Computed values

[RPBE on r²SCAN geometries] TiSi₂ [Cmcm], vacancy-mediated migration of Ca, on the Si site, paired with a V_Si, axes a < c < b (remark: not checked against measurements): binding energy of the solute–vacancy pair (positive values mean binding) = 1.36 eV
[r2SCAN] V₂N [P-31m], vacancy-mediated migration of Y, substituting for V, as a complex with a vacant V site (remark: not checked against measurements): binding energy of the solute–vacancy pair (positive values mean binding) = 1.20 eV
[RPBE on r²SCAN geometries] Ru₂Al₃ [I4/mmm], vacancy-mediated migration of W, on the Ru sublattice, in a pair with one Ru vacancy (remark: not checked against measurements): binding energy of the solute–vacancy pair (positive values mean binding) = 0.24 eV
[RPBE on r²SCAN geometries] TaB₂ [P6/mmm], vacancy-mediated migration of Ni, on the Ta sublattice, in a pair with one Ta vacancy (remark: not checked against measurements): binding energy of the solute–vacancy pair (positive values mean binding) = -0.01 eV
[RPBE on r²SCAN geometries] HfN [Fm-3m], Be migration by the vacancy mechanism, on N's site, paired with a vacancy of N (remark: not checked against measurements): binding energy of the solute–vacancy pair (positive values mean binding) = 0.20 eV
[RPBE on r²SCAN geometries] MoC [P-6m2], vacancy-mediated migration of Sn, on the Mo sublattice, in a pair with one Mo vacancy (remark: not checked against measurements; the host rearranges differently round the pair and the lone vacancy): binding energy of the solute–vacancy pair (positive values mean binding) = 1.05 eV
[PBEsol on r²SCAN geometries] AuAl2 [Fm-3m], Ag migration by the vacancy mechanism, on Al's site, paired with a vacancy of Al (remark: not checked against measurements): binding energy of the solute–vacancy pair (positive values mean binding) = 0.08 eV
[r2SCAN] TiN [Fm-3m], vacancy-mediated migration of Ir, on the N sublattice, in a pair with one N vacancy (remark: not checked against measurements): binding energy of the solute–vacancy pair (positive values mean binding) = 0.08 eV
[optB86b-vdW on r²SCAN geometries] NbN [P-6m2], vacancy-mediated migration of Re, on the Nb sublattice, in a pair with one Nb vacancy (remark: not checked against measurements): binding energy of the solute–vacancy pair (positive values mean binding) = 0.15 eV
[optB86b-vdW on r²SCAN geometries] TiSi [Pnma], vacancy-mediated migration of In, on the Si site, paired with a V_Si, axes b < c < a (remark: not checked against measurements): binding energy of the solute–vacancy pair (positive values mean binding) = 0.27 eV
[PBEsol on r²SCAN geometries] IrSi [Pnma], vacancy-mediated migration of Pt, at a Si lattice site with a paired Si vacancy, cell axes ordered b < a < c (remark: not checked against measurements): binding energy of the solute–vacancy pair (positive values mean binding) = 0.36 eV
[RPBE on r²SCAN geometries] RhSi [Pnma], Ni migration by the vacancy mechanism, on Rh's site, paired with a vacancy of Rh, axes b < a < c (remark: not checked against measurements): binding energy of the solute–vacancy pair (positive values mean binding) = 0.15 eV
[optB86b-vdW on r²SCAN geometries] TaSi2 [P6222], Fe migration by the vacancy mechanism, on Ta's site, paired with a vacancy of Ta (remark: not checked against measurements): binding energy of the solute–vacancy pair (positive values mean binding) = 0.22 eV
[optB86b-vdW on r²SCAN geometries] TaN [P-6m2], vacancy-mediated migration of Zn, on the N sublattice, in a pair with one N vacancy (remark: not checked against measurements; may not be converged with the cell's size): binding energy of the solute–vacancy pair (positive values mean binding) = 0.81 eV
[RPBE on r²SCAN geometries] ZrSi₂ [Cmcm], vacancy-mediated migration of Zn, on Si's site, paired with a Si vacancy, axes c < a < b (remark: not checked against measurements): binding energy of the solute–vacancy pair (positive values mean binding) = -0.11 eV
[PBEsol on r²SCAN geometries] Ta₂C [P-3m1], vacancy-mediated migration of Li, on the Ta sublattice, in a pair with one Ta vacancy (remark: not checked against measurements): binding energy of the solute–vacancy pair (positive values mean binding) = 1.07 eV
[r2SCAN] RuTi [Pm-3m], vacancy-mediated migration of Ni, on the Ti sublattice, in a pair with one Ti vacancy (remark: not checked against measurements): binding energy of the solute–vacancy pair (positive values mean binding) = -0.17 eV
[r2SCAN] RuAl [Pm-3m], vacancy-mediated migration of Mo, starting from Mo_Ru + V_Ru, lowest-energy pair with Mo moved to the Al site (remark: not checked against measurements; the host rearranges differently round the pair and the lone vacancy): binding energy of the solute–vacancy pair (positive values mean binding) = 0.57 eV
[RPBE on r²SCAN geometries] NbAl₃ [I4/mmm], vacancy-mediated migration of Y, on the Al sublattice, in a pair with one Al vacancy (remark: not checked against measurements): binding energy of the solute–vacancy pair (positive values mean binding) = 0.30 eV
[optB86b-vdW on r²SCAN geometries] ZrB₂ [P6/mmm], vacancy-mediated migration of Li, on the Zr sublattice, in a pair with one Zr vacancy (remark: not checked against measurements; may not be converged with the cell's size; a lower, disordered structure isn't counted): binding energy of the solute–vacancy pair (positive values mean binding) = -0.47 eV
[PBEsol on r²SCAN geometries] Ti2N [P42/mnm], Ga migration by the vacancy mechanism, on Ti's site, paired with a vacancy of Ti (remark: not checked against measurements; the host rearranges differently round the pair and the lone vacancy): binding energy of the solute–vacancy pair (positive values mean binding) = 0.42 eV
[PBEsol on r²SCAN geometries] W2C [P-31m], V migration by the vacancy mechanism, on W's site, paired with a vacancy of W (remark: not checked against measurements): binding energy of the solute–vacancy pair (positive values mean binding) = -0.02 eV
[r2SCAN] WSi₂ [I4/mmm], vacancy-mediated migration of Nb, on the W sublattice, in a pair with one W vacancy (remark: not checked against measurements; may not be converged with the cell's size; a structure wasn't relaxed in its final electronic state): binding energy of the solute–vacancy pair (positive values mean binding) = 0.02 eV
[optB86b-vdW on r²SCAN geometries] ZrC [Fm-3m], vacancy-mediated migration of Ag, on the C sublattice, in a pair with one C vacancy (remark: not checked against measurements): binding energy of the solute–vacancy pair (positive values mean binding) = 0.14 eV